- Mg3Ni4Ge4 in Immm: r2SCAN CIELAB lightness 78, color coordinate a* -1, b* coordinate in CIELAB colour space 6, C* (CIELAB color) 6
- BaCaPd2Ga2 in P-3m1: r2SCAN CIELAB lightness 86, color coordinate a* -4, b* coordinate in CIELAB colour space 13, C* (CIELAB color) 13
- ScTi5 in P-62m: r2SCAN CIELAB lightness 82, color coordinate a* -2, b* coordinate in CIELAB colour space 2, C* (CIELAB color) 2
- Zr3Cu3O in Fd-3m: r2SCAN CIELAB lightness 79, color coordinate a* 2, b* coordinate in CIELAB colour space 10, C* (CIELAB color) 10